Calculated properties

Al2PtRu2IrMn2 in P-4m2 was studied in HSE06 hybrid DFT, where its ΔHf equals -0.7 eV atom⁻¹.
Within HSE06+D3(BJ), InBi4Se7 in P-3m1 (remark: doubtful: it includes the strain energy of another functional's geometry) is found to have a ΔHf of -0.4 eV atom⁻¹.
Zn2Mg3Se2Te3 in Imm2 was studied in r2SCAN meta-GGA, where its ΔHf equals -0.9 eV atom⁻¹.
Within r2SCAN meta-GGA, Ni9CoPt2 in P4/mmm is found to have a ΔHf of -0.1 eV atom⁻¹.
YSrF5 in C2/c was studied in DFT (PBEsol), where its ΔHf equals -4.1 eV atom⁻¹.
CdWSe4 in P2/c was studied in PET-OMat-S (machine-learned potential), where its ΔHf equals -0.2 eV atom⁻¹.
GaNiPtTi in F-43m was studied in PET-OMat-S (machine-learned potential), where its ΔHf equals -0.7 eV atom⁻¹.
Cd4Sr3Si2 in C2/m was studied in SG4 (remark: doubtful: it includes the strain energy of another functional's geometry), where its ΔHf equals -0.3 eV atom⁻¹.